At the r²SCAN level, Pd2AgAu3 [Fddd] shows a unscreened plasma energy of free electrons of 6.14 eV, a least unscreened plasma energy over polarisations of 6.08 eV, a plasmonic quality −ε1/ε2 at 633 nm of 0.41, a sunlight absorbed by an opaque piece of 35 %, a daylight through a 10 nm film of 30 % and a width of hyperbolic range of 0.00 eV.
At the r²SCAN level, RhZnSn [P4/nmm] shows a unscreened plasma energy of free electrons of 5.89 eV, a least unscreened plasma energy over polarisations of 5.66 eV, a lowest plasmon of 15.62 eV, a plasmonic quality −ε1/ε2 at 633 nm of 0.31, a sunlight absorbed by an opaque piece of 40 % and a daylight through a 10 nm film of 47 %.
According to r²SCAN, CrFe4Rh5 [P4/mmm] has a unscreened plasma energy of free electrons of 3.78 eV, a least unscreened plasma energy over polarisations of 3.19 eV, a sunlight absorbed by an opaque piece of 40 %, a daylight through a 10 nm film of 13 %, a width of hyperbolic range of 0.00 eV and a mean interband ε2 from 800 to 2500 nm of 37.
At the r²SCAN level, MgPdPtGa [F-43m] shows a unscreened plasma energy of free electrons of 7.56 eV, a lowest plasmon of 16.49 eV, a plasmonic quality −ε1/ε2 at 633 nm of 1.4, a sunlight absorbed by an opaque piece of 27 %, a daylight through a 10 nm film of 53 % and a mean interband ε2 from 800 to 2500 nm of 15.
At the r²SCAN level, La2Ni3PdGe4 [P-4m2] shows a unscreened plasma energy of free electrons of 4.19 eV, a least unscreened plasma energy over polarisations of 2.88 eV, a lowest plasmon of 15.15 eV, a sunlight absorbed by an opaque piece of 44 %, a daylight through a 10 nm film of 33 % and a width of hyperbolic range of 0.00 eV.
According to r²SCAN, Rh4IrGa5 [P4/mmm] has a unscreened plasma energy of free electrons of 4.86 eV, a least unscreened plasma energy over polarisations of 4.53 eV, a lowest plasmon of 19.53 eV, a sunlight absorbed by an opaque piece of 47 %, a daylight through a 10 nm film of 27 % and a width of hyperbolic range of 0.00 eV.
According to r²SCAN, Mg5Pd4In4 [I4/m] has a unscreened plasma energy of free electrons of 5.38 eV, a least unscreened plasma energy over polarisations of 4.75 eV, a lowest plasmon of 11.69 eV, a plasmonic quality −ε1/ε2 at 633 nm of 0.91, a sunlight absorbed by an opaque piece of 27 % and a daylight through a 10 nm film of 25 %.
According to r²SCAN, Co3NiSi4 [R3] has a unscreened plasma energy of free electrons of 3.19 eV, a least unscreened plasma energy over polarisations of 2.51 eV, a lowest plasmon of 22.08 eV, a sunlight absorbed by an opaque piece of 55 %, a daylight through a 10 nm film of 25 % and a width of hyperbolic range of 0.01 eV.